We ran DFT-r2SCAN on Fe1 P4 Si4 in No. 1 (remark: signs depend on the cell's orientation) and found that its r63 is 0.14 pm/V, its r52 is 0.12 pm/V, its r21 is 0.11 pm/V, its r43 is 0.10 pm/V, its r62 is -0.02 pm/V and its r53 is -0.01 pm/V. When 2H-SiC is calculated with DFT-r2SCAN (remark: signs depend on the cell's orientation), the r33 is 0.53 pm/V, the r51 is 0.23 pm/V and the r13 is 0.09 pm/V. When NaSm3SiS7 in P63 is calculated with DFT-r2SCAN (remark: signs depend on the cell's orientation), the r33 is -1.48 pm/V, the r13 is 0.93 pm/V, the r41 is -0.17 pm/V and the r51 is 0.04 pm/V. When Ga1 O3 P1 Se1 in No. 1 is calculated with DFT-r2SCAN (remark: signs depend on the cell's orientation), the r33 is 0.35 pm/V, the r43 is -0.30 pm/V, the r12 is -0.22 pm/V, the r51 is -0.15 pm/V, the r23 is 0.04 pm/V and the r32 is 0.03 pm/V. When Au1 Ge1 P1 in No. 5 is calculated with DFT-r2SCAN (remark: signs depend on the cell's orientation), the r41 is -0.38 pm/V and the r52 is -0.30 pm/V. When Ba3As2P in P-62m is calculated with r2SCAN and r2SCAN+rVV10 (remark: signs depend on the cell's orientation), the r11 is 0.01 pm/V. We ran DFT-r2SCAN on SrCaLaBiO6 in Pc (remark: signs depend on the cell's orientation) and found that its r13 is 2.95 pm/V, its r23 is -2.91 pm/V, its r11 is 2.55 pm/V, its r31 is -2.30 pm/V, its r42 is -2.11 pm/V and its r51 is 1.78 pm/V. When Ba8In8O19 in Cm is calculated with DFT-r2SCAN (remark: signs depend on the cell's orientation), the r53 is -0.98 pm/V, the r42 is 0.91 pm/V, the r11 is -0.51 pm/V and the r62 is 0.37 pm/V. We ran DFT-r2SCAN on cubic K₂Sn₂O₃ (remark: signs depend on the cell's orientation) and found that its r41 is 0.46 pm/V. When Mo1 Se1 Te1 in No. 160 is calculated with r2SCAN and r2SCAN+rVV10 (remark: signs depend on the cell's orientation), the r33 is -2.61 pm/V, the r13 is -0.07 pm/V, the r22 is -0.04 pm/V and the r51 is 0.03 pm/V. When ordered ZnSe₀.₂₅S₀.₇₅ in No. 160 is calculated with DFT-r2SCAN (remark: signs depend on the cell's orientation), the r33 is -2.25 pm/V, the r22 is -1.59 pm/V, the r51 is 1.09 pm/V and the r13 is 1.09 pm/V. We ran DFT-r2SCAN on MgZn2MoN4 in I-42m (remark: signs depend on the cell's orientation) and found that its r63 is 3.23 pm/V and its r41 is 2.48 pm/V. When Ba1 S1 Sr1 Te1 in No. 160 is calculated with r2SCAN and r2SCAN+rVV10 (remark: signs depend on the cell's orientation), the r51 is 0.49 pm/V, the r13 is 0.44 pm/V, the r22 is -0.26 pm/V and the r33 is 0.11 pm/V. When Ag2AlAsS4 in P1 is calculated with DFT-r2SCAN (remark: signs depend on the cell's orientation), the r32 is 3.62 pm/V, the r43 is 3.53 pm/V, the r53 is 2.72 pm/V, the r51 is 2.15 pm/V, the r61 is -1.86 pm/V and the r42 is -1.62 pm/V. When RhTaO4 in I41md is calculated with DFT-r2SCAN (remark: signs depend on the cell's orientation), the r13 is 2.74 pm/V, the r51 is -1.72 pm/V and the r33 is -1.06 pm/V. When Ge1 S4 Tl4 in No. 9 is calculated with r2SCAN and r2SCAN+rVV10 (remark: signs depend on the cell's orientation), the r11 is -11.7 pm/V, the r42 is -3.52 pm/V, the r31 is -3.18 pm/V, the r51 is -2.73 pm/V, the r33 is 2.41 pm/V and the r13 is -2.17 pm/V. When H1 O3 P1 Sn1 in No. 9 is calculated with r2SCAN and r2SCAN+rVV10 (remark: signs depend on the cell's orientation), the r23 is -1.66 pm/V, the r21 is -1.07 pm/V, the r62 is 0.45 pm/V and the r42 is 0.43 pm/V. When As1 P1 Pt1 in No. 198 is calculated with DFT-r2SCAN (remark: signs depend on the cell's orientation), the r41 is 0.26 pm/V. We ran DFT-r2SCAN on bertrandite Be₄Si₂O₇(OH)₂ (remark: signs depend on the cell's orientation) and found that its r33 is 0.98 pm/V, its r23 is 0.55 pm/V, its r13 is 0.33 pm/V, its r42 is 0.19 pm/V and its r51 is 0.05 pm/V. When Hg2GeSe4 in I-4 is calculated with r2SCAN and r2SCAN+rVV10 (remark: signs depend on the cell's orientation), the r63 is -11.0 pm/V, the r41 is -6.99 pm/V, the r51 is 1.94 pm/V and the r13 is 0.91 pm/V. We ran DFT-r2SCAN on C1 Ga3 N3 Si1 in No. 6 (remark: signs depend on the cell's orientation) and found that its r23 is -0.44 pm/V, its r42 is -0.31 pm/V, its r62 is 0.28 pm/V, its r11 is 0.26 pm/V, its r53 is 0.16 pm/V and its r21 is 0.14 pm/V. When orthorhombic BeSiN₂ is calculated with DFT-r2SCAN (remark: signs depend on the cell's orientation), the r33 is 1.17 pm/V, the r13 is -0.33 pm/V, the r23 is -0.30 pm/V, the r51 is -0.14 pm/V and the r42 is -0.13 pm/V. We ran r2SCAN and r2SCAN+rVV10 on Ag2 Si1 Te3 in No. 9 (remark: signs depend on the cell's orientation) and found that its r51 is -6.06 pm/V, its r33 is 1.10 pm/V, its r31 is -0.92 pm/V and its r53 is 0.71 pm/V. We ran r2SCAN and r2SCAN+rVV10 on 3R-ZrCl₂ in No. 160 (remark: signs depend on the cell's orientation) and found that its r22 is 5.33 pm/V, its r33 is 0.93 pm/V, its r51 is 0.26 pm/V and its r13 is 0.09 pm/V.